Calculated properties

Within r²SCAN, CaLa$_{2}$Se$_{3}$ (P-3m1) is found to have a density of 5.527 g/cm³, an average distance from each atom to its closest neighbor of 2.988 Å, a cell length a of 4.275 Å, a lattice parameter c of 10.53 Å and an average Ca-site bond length (6 nearest neighbors) of 2.978 Å.

Within r²SCAN, Ba$_{2}$La$_{2}$O$_{2}$S$_{3}$ (C2/m) is found to have a density of 4.804 g/cm³, an average distance from each atom to its closest neighbor of 2.518 Å, a cell length a of 13.85 Å, a lattice parameter b of 4.227 Å, a lattice parameter c of 9.796 Å and a conventional unit cell angle β of 124.9 degrees.

Within r²SCAN, Cd2HgSe2S (Cm) is found to have a density of 6.106 g/cm³, an average distance from each atom to its closest neighbor of 2.597 Å, a cell length a of 15.85 Å, a lattice parameter b of 4.294 Å, a lattice parameter c of 10.20 Å and a conventional unit cell angle β of 105.4 degrees.

FeNiPd$_{7}$ (Fmm2) was studied in r²SCAN, where its density equals 11.13 g/cm³, its average distance from each atom to its closest neighbor equals 2.642 Å, its cell length a equals 3.873 Å, its lattice parameter b equals 11.36 Å, its lattice parameter c equals 11.65 Å and its mean bond length at the Fe site for 12-fold coordination equals 2.681 Å.

Within r2SCAN+D3(BJ), Cu$_{2}$Ga$_{2}$S$_{3}$Se (R3m) is found to have a density of 4.672 g/cm³, an average distance from each atom to its closest neighbor of 2.296 Å, a cell length a of 3.636 Å, a lattice parameter c of 41.13 Å and an average Cu-site bond length (4 nearest neighbors) of 2.323 Å.

BiSb3Se6 (Pmn21) was studied in r2SCAN+D3(BJ), where its density equals 6.253 g/cm³, its average distance from each atom to its closest neighbor equals 2.681 Å, its cell length a equals 4.026 Å, its lattice parameter b equals 11.98 Å, its lattice parameter c equals 11.54 Å and its mean bond length at the Sb site for 3-fold coordination equals 2.715 Å.

La$_{2}$CoSn (R3m) was studied in r²SCAN, where its density equals 7.415 g/cm³, its average distance from each atom to its closest neighbor equals 2.894 Å, its cell length a equals 4.620 Å, its lattice parameter c equals 16.56 Å and its average Sn-site bond length (3 nearest neighbors) equals 2.683 Å.

GaAl$_{3}$N$_{4}$ (P-4m2) was studied in r²SCAN, where its density equals 4.025 g/cm³, its average distance from each atom to its closest neighbor equals 1.898 Å, its cell length a equals 3.115 Å, its lattice parameter c equals 8.789 Å and its average N-site bond length (4 nearest neighbors) equals 1.906 Å.

Within r²SCAN, In2Al5As6Bi (R3m) is found to have a density of 4.758 g/cm³, an average distance from each atom to its closest neighbor of 2.512 Å, a cell length a of 4.141 Å, a lattice parameter c of 72.12 Å and an average Bi-site bond length (4 nearest neighbors) of 2.770 Å.

SrMgHgN$_{2}$ (I4mm) was studied in r²SCAN, where its density equals 6.509 g/cm³, its average distance from each atom to its closest neighbor equals 2.132 Å, its cell length a equals 3.629 Å and its lattice parameter c equals 13.19 Å.

Within GGA-PBEsol, Zr$_{3}$Au$_{6}$Fe$_{2}$Co (C2/m) is found to have a density of 14.08 g/cm³, an average distance from each atom to its closest neighbor of 2.704 Å, a cell length a of 9.962 Å, a lattice parameter b of 5.646 Å, a lattice parameter c of 6.841 Å and a conventional unit cell angle β of 94.56 degrees.

Within r²SCAN, TaNb3N4O4 (Cm) is found to have a density of 5.946 g/cm³, an average distance from each atom to its closest neighbor of 1.937 Å, a cell length a of 13.05 Å, a lattice parameter b of 3.854 Å, a lattice parameter c of 6.761 Å and a conventional unit cell angle β of 107.8 degrees.

Within GGA-PBEsol, Nb$_{3}$P$_{2}$ (P4/mbm) is found to have a density of 7.505 g/cm³, an average distance from each atom to its closest neighbor of 2.554 Å, a cell length a of 6.668 Å, a lattice parameter c of 3.390 Å and an average distance from the P site to its first coordination shell of 2.552 Å.

TiAuGa (F-43m) was studied in r²SCAN, where its density equals 9.432 g/cm³, its average distance from each atom to its closest neighbor equals 2.620 Å, its cell length a equals 6.051 Å and its average Ti-site bond length (4 nearest neighbors) equals 2.620 Å.

Within r²SCAN, Ca$_{2}$As$_{3}$PN$_{8}$ (P1) is found to have a density of 4.004 g/cm³, an average distance from each atom to its closest neighbor of 1.812 Å, a cell length a of 5.546 Å, a lattice parameter b of 5.699 Å, a lattice parameter c of 6.980 Å and a mean bond length at the P site for 4-fold coordination of 1.657 Å.

Within r²SCAN, Zr$_{2}$MoAg (P4/mmm) is found to have a density of 8.249 g/cm³, an average distance from each atom to its closest neighbor of 2.897 Å, a cell length a of 3.399 Å, a lattice parameter c of 6.732 Å and an average Ag-site bond length (14 nearest neighbors) of 3.174 Å.